Calculated properties

Within r2SCAN on r2SCAN+rVV10 geometries, Zr-for-Al substitution at the (101̄0) 180° domain wall of wurtzite-structure AlN (the zigzag inversion boundary IDB*, charge +1, one defect per 185 Å² of wall, wall moving held flat) (remark: not checked against measurements; uncorrected for its images' field, which can attract the wall) is found to have an energy barrier for the domain wall to step through the defect in the easier direction of 5.474 eV, a ΔE‡ of the domain-wall step through the defect, harder direction of 5.493 eV, a highest overall energy barrier for domain-wall motion past the defect in the easier direction of 6.047 eV and an overall migration barrier of the domain wall past the defect in the harder direction of 6.047 eV.

Si in place of Hf at the 180° domain wall on (010) in polar orthorhombic (Pca21) Hf0.5Zr0.5O2 (with the tetragonal pattern kept and the polar layers in register, cations ordered in planes that alternate along c, at -2% biaxial strain across the polar axis, charge 0, defect at (0, 0, 0) of the non-polar parent's cell, one defect per 53 Å² of wall, wall moving with oxygen staying in its cation tetrahedron) was studied in r2SCAN+rVV10 (remark: not checked against measurements; the wall slides freely from some places; corrected for a drift in the clean cell's energy), where its energy barrier for the domain wall to step through the defect in the easier direction equals 0.095 eV, its ΔE‡ of the domain-wall step through the defect, harder direction equals 0.519 eV, its highest overall energy barrier for domain-wall motion past the defect in the easier direction equals 0.919 eV and its overall migration barrier of the domain wall past the defect in the harder direction equals 0.922 eV.